Computed values

## Bi2SSeTe (R3m, rhombohedral), nanosheet, 3-layer slab
PBE+D3 results
remark: doubtful
ionization potential: 5.79 eV

## B1 ScN, (0 0 1) slab, 4.5 Å slab
revPBE results
ionization potential: 3.21 eV

## CaGaGeH (P3m1, trigonal), (11-20) slab, 10.4 Å slab
LAK results
ionization potential: 4.27 eV

## rhombohedral Al4C3, (11-20) slab, 8.4 Å slab
DFT-PBE results
ionization potential: 4.75 eV

## HfSSe (P3m1, trigonal), nanosheet, 2-layer slab
revPBE results
remark: doubtful
ionization potential: 5.74 eV

## Al2NP (P3m1, trigonal), (11-20) slab, 7.0 Å slab
DFT-PBE results
ionization potential: 5.32 eV

## BiInO3 (Pnma, orthorhombic), (1 0 0) slab, 9.1 Å slab
DFT-PBE results
ionization potential: 5.77 eV

## Y2O3, (100) surface slab, about 11 Å thick, with selenium in place of the outermost oxygen
WC results
ionization potential: 4.70 eV

## CdMgCl4, sheet
DFT-PBE results
ionization potential: 8.00 eV

## Bi2S3 (R-3m), sheet, 2 layers
r2SCAN+rVV10 results
ionization potential: 6.39 eV

## B1 PbSe, (1 1 0) slab, 8.8 Å slab
DFT-PBE results
ionization potential: 4.70 eV

## Zn3SSe2 (Cmc2_1, orthorhombic), (1 0 0) slab, 5.9 Å slab
DFT (LDA) results
ionization potential: 6.29 eV